Calculated properties

We ran r²SCAN on InAu2Bi (space group Amm2) and found that its ρ_calc is 12.35 g/cm3 and its average nearest-neighbor distance is 2.836 Å.